Compound, Symmetry, System, Functional, Mean lattice thermal conductivity with one isotope of each element at 300 K by the Boltzmann equation in r2SCAN [W/(m K)], Share of the heat-carrying phonons' scattering that is by four-phonon collisions at 300 K by the Boltzmann equation in r2SCAN [%], Free path beyond which half of the heat is carried at 300 K by the Boltzmann equation in r2SCAN [nm]
Si4TeO11, R-3c, temperature: 300, r²SCAN, 2.00, 27.5, 4.6
tin oxide (SnO2), C2/m, temperature: 300, r²SCAN, 27.45, 4.0, 78.6
DySi3O, P-3m1, temperature: 300, r2SCAN+rVV10, 17.41, 4.4, 41.6
Ta9Ir8AuGa2Si7, I-4m2, temperature: 300, r²SCAN, 26.15, 3.3, 120.8